## lanthanum oxide (La2O3) (P-3m1, No. 164), A-type structure, in shear on (10-11) along [-12-10], other stresses relaxed
r2SCAN meta-GGA results
remark: the indices depend on the axes' setting, which may be turned 180° about c from the usual one
shear modulus (at small strain): 19.7 GPa

## gas-phase reaction CF2CCHC(CF2)OH → CF2CCCCF2 + H2O
PBE0-D3(BJ) results
remark: the same calculation in ωB97M-V missed its lab check on main-group barriers
activation enthalpy at 298 K (one step): 334.5 kJ/mol
activation entropy at 298 K and 1 bar (one step): 9 J/(mol K)